First-principles data

compound & system & method & remark & result \\
\hline
splitting of surface-bound NH$_{3}$ into surface-bound NH$_{2}$ and H on the molybdenum (321) surface already carrying 2.4 cyclopentadienyl ligands per square nanometer & 1.67 nm² surface supercell & optB88-vdW//rev-vdW-DF2 & the same calculation in rev-vdW-DF2 missed its lab check on clean surfaces' barriers; the layer has a lower arrangement that the search missed; any barrier to entering the layer is left out & E$_{a}$,app (from the gas-phase reactant) 0.05 eV \\
the reaction RhCl(CO)2* → RhCl(CO)* + CO* on Rh(211) precovered with 5.6 Al per nm² & 1.07 nm² cell & RPBE//rev-vdW-DF2 & - & E$_{a}$,app (from the gas-phase reactant) -2.57 eV; transition-state destabilization relative to the clean surface, both energies referenced to the gas (positive = less stable) 0.05 eV \\